DFT results

We ran transition-state theory on optB88-vdW//r2SCAN+rVV10 on RuO4 adsorbed on clean Ru(0001) surface (1.01 nm² cell) (remark: not checked against measurements; a lower, reacted state exists) and found that its Arrhenius activation energy of molecular desorption (250 °C) is 4.08 eV, its log10 of the rate constant of molecular desorption in s⁻¹ (150 °C) is -31.9, its log10 of the rate constant of molecular desorption in s⁻¹ (250 °C) is -22.5, its log10 of the rate constant of molecular desorption in s⁻¹ (350 °C) is -16.2 and its log10 of the rate constant of molecular desorption in s⁻¹ (450 °C) is -11.7. We ran transition-state theory on optB88-vdW//r2SCAN+rVV10 on tris(dimethylamino)silane adsorbed on a full inhibitor layer of butanethiol (bound by BuSH → C4H9* + S* + ½ H2; 2.7 per nm²), less one molecule per cell, on clean W(110) surface (1.48 nm² cell) (remark: not checked against measurements; with estimated vibrations) and found that its Arrhenius activation energy of molecular desorption (250 °C) is 0.98 eV, its log10 of the rate constant of molecular desorption in s⁻¹ (150 °C) is 6.6, its log10 of the rate constant of molecular desorption in s⁻¹ (250 °C) is 8.9 and its log10 of the rate constant of molecular desorption in s⁻¹ (350 °C) is 10.4. When tricarbonyl(trimethylenemethane)ruthenium adsorbed on a full inhibitor layer of acetic acid (bound by AcOH + OH* → C2H3O2* + H2O; 6.7 per nm²) on a-HfO2 (6.7 OH/nm²) (1.19 nm² cell) is calculated with transition-state theory on ωB97M-V//r2SCAN+rVV10 (remark: not checked against measurements; one patch of a glass that a learned potential made; with estimated vibrations), the Arrhenius activation energy of molecular desorption (250 °C) is 0.58 eV, the log10 of the rate constant of molecular desorption in s⁻¹ (150 °C) is 10.6, the log10 of the rate constant of molecular desorption in s⁻¹ (250 °C) is 12.0 and the log10 of the rate constant of molecular desorption in s⁻¹ (350 °C) is 12.8. When Mo(C6H6)2 adsorbed on a-SiO2 (4.1 OH/nm²) (1.45 nm² cell) is calculated with transition-state theory on rev-vdW-DF2//r2SCAN+rVV10 (remark: not checked against measurements; a structure isn't fully relaxed; one patch of a glass that a learned potential made; the slab has a lower form), the Arrhenius activation energy of molecular desorption (250 °C) is 0.80 eV, the log10 of the rate constant of molecular desorption in s⁻¹ (150 °C) is 7.2, the log10 of the rate constant of molecular desorption in s⁻¹ (250 °C) is 9.0, the log10 of the rate constant of molecular desorption in s⁻¹ (350 °C) is 10.2 and the log10 of the rate constant of molecular desorption in s⁻¹ (450 °C) is 11.1. When (2,4-dimethylpentadienyl)(ethylcyclopentadienyl)ruthenium adsorbed on a full inhibitor layer of acetylacetone (enol) (bound by Hacac + NH2* → C5H7O2* + NH3; 3.4 per nm²) on amorphous Si3N4 with 4.3 NH2 and 4.3 NH per 100 Å² of surface (1.16 nm² cell) is calculated with transition-state theory on optB88-vdW//r2SCAN+rVV10 (remark: not checked against measurements; one patch of a glass that a learned potential made; the slab has a lower form; with estimated vibrations), the Arrhenius activation energy of molecular desorption (250 °C) is 0.83 eV, the log10 of the rate constant of molecular desorption in s⁻¹ (150 °C) is 9.0, the log10 of the rate constant of molecular desorption in s⁻¹ (250 °C) is 10.9 and the log10 of the rate constant of molecular desorption in s⁻¹ (350 °C) is 12.2. When Mo(CO)6 adsorbed on a full inhibitor layer of HCOOH (bound by HCOOH + OH* → CHO2* + H2O; 4.5 per nm²) on amorphous Al2O3 with 7.2 OH per nm² (1.11 nm² cell) is calculated with transition-state theory on optB88-vdW//r2SCAN+rVV10 (remark: not checked against measurements; one patch of a glass that a learned potential made; the slab has a lower form; with estimated vibrations), the Arrhenius activation energy of molecular desorption (250 °C) is 0.64 eV, the log10 of the rate constant of molecular desorption in s⁻¹ (150 °C) is 8.8, the log10 of the rate constant of molecular desorption in s⁻¹ (250 °C) is 10.3 and the log10 of the rate constant of molecular desorption in s⁻¹ (350 °C) is 11.3. When MoO2Cl2 adsorbed on a full inhibitor layer of CF3COOH (bound by CF3COOH → C2O2F3* + ½ H2; 5.6 per nm²), less one molecule per cell, on bare TiN(100) (1.78 nm² cell) is calculated with transition-state theory on r2SCAN+rVV10 (remark: not checked against measurements; with estimated vibrations), the Arrhenius activation energy of molecular desorption (400 °C) is 2.03 eV, the log10 of the prefactor of molecular desorption in s⁻¹ (400 °C) is 19.1, the log10 of the rate constant of molecular desorption in s⁻¹ (250 °C) is -0.4, the log10 of the rate constant of molecular desorption in s⁻¹ (400 °C) is 3.9 and the log10 of the rate constant of molecular desorption in s⁻¹ (550 °C) is 6.7. When trimethylgallium adsorbed on a full inhibitor layer of (dimethylamino)trimethylsilane (bound by SiMe3(NMe2) → SiC5H14N* + ½ H2; 2.0 per nm²) on clean Mo(110) surface (1.54 nm² cell) is calculated with transition-state theory on r2SCAN+rVV10 (remark: not checked against measurements; it binds more strongly between the inhibitors; rates may be too high at low temperature; with estimated vibrations), the Arrhenius activation energy of molecular desorption (250 °C) is 0.34 eV, the log10 of the prefactor of molecular desorption in s⁻¹ (250 °C) is 16.1, the log10 of the rate constant of molecular desorption in s⁻¹ (150 °C) is 12.1 and the log10 of the rate constant of molecular desorption in s⁻¹ (250 °C) is 12.8. When (cyclopentadienyl)tris(dimethylamido)hafnium adsorbed on a full inhibitor layer of trichloro(propyl)silane (bound by Si(nPr)Cl3 → SiC3H7Cl2* + Cl*; 2.0 per nm²), less one molecule per cell, on clean Cu(111) surface (1.48 nm² cell) is calculated with transition-state theory on optB88-vdW//r2SCAN+rVV10 (remark: not checked against measurements; the inhibitors move aside, over an unknown barrier; with estimated vibrations), the Arrhenius activation energy of molecular desorption (250 °C) is 1.57 eV, the log10 of the rate constant of molecular desorption in s⁻¹ (150 °C) is 0.4, the log10 of the rate constant of molecular desorption in s⁻¹ (250 °C) is 4.0 and the log10 of the rate constant of molecular desorption in s⁻¹ (350 °C) is 6.4. When MoCl5 adsorbed on a full inhibitor layer of acetylacetone (enol) (bound by Hacac + OH* → C5H7O2* + H2O; 3.1 per nm²) on a-Ta2O5 (4.7 OH/nm²) (1.27 nm² cell) is calculated with transition-state theory on optB88-vdW//r2SCAN+rVV10 (remark: not checked against measurements; one patch of a glass that a learned potential made; the slab has a lower form; with estimated vibrations), the Arrhenius activation energy of molecular desorption (400 °C) is 1.02 eV, the log10 of the rate constant of molecular desorption in s⁻¹ (250 °C) is 7.1, the log10 of the rate constant of molecular desorption in s⁻¹ (400 °C) is 9.3 and the log10 of the rate constant of molecular desorption in s⁻¹ (550 °C) is 10.7.